{"formula": "amorphous-phase InGaZnO4", "case": "O atom (bonded to 1 In, 1 Ga and 2 Zn; 3.98 Å from the defect) at an O vacancy holding one H (charge +1; as H on metal; the missing O was bonded to 2 Ga and 1 Zn; nearest metals Ga at 1.8 Å, Zn at 2.0 Å, Ga at 2.8 Å, Zn at 3.2 Å and In at 3.3 Å)", "xc": "LAK on r²SCAN geometries", "remark": "such values missed their lab check; a learned potential made the glass", "¹⁷O NMR quadrupolar coupling parameter C_Q [MHz]": 2.42}